First-principles data

r2SCAN+rVV10 predicts that the reaction GeH4(g) + Cl* → GeH3* + HCl(g) (exchange with a surface group; the two bonds swap partners) at a surface Sn atom next to Ge on Cl/Ge(001)-(2×1) (2.56 nm² simulation cell) has a d(Ge–Sn) at the TS (bond formed) of 2.96 Å, a d(H–Cl) at the TS (bond formed) of 1.94 Å, a TS bond length of the Ge–H bond that is cleaved of 1.72 Å, a TS bond length of the Sn–Cl bond that is cleaved of 3.29 Å and a minimum possible magnitude of the imaginary frequency at the saddle point of 435 1/cm.